Calculated properties

PBE+D3 run on ordered Mg0.5Cd0.5Cl2 (C2/m) finished: calculated bandgap = 3.78 eV
GGA-PBE run on In (indium) (P63/mmc) finished: density of states within about 0.4 eV of the Fermi energy = 0.473 states/eV per atom